First-principles data

* monoclinic HfO$_{2}$, substitutional lanthanum on the hafnium site neighboring substitutional tungsten on the hafnium site, charge 0, spin 1/2, about C1 symmetry, nucleus: O with 3 Hf at 2.09 to 2.39 Å, 1 W at 2.17 Å and 1 O at 2.32 Å, 2.17 Å from the atom with the most spin: DD-PBE0 on HSE06 geometries (remark: the sign means little, as η is near 1) ¹⁷O C$_{Q}$ -2.46 MHz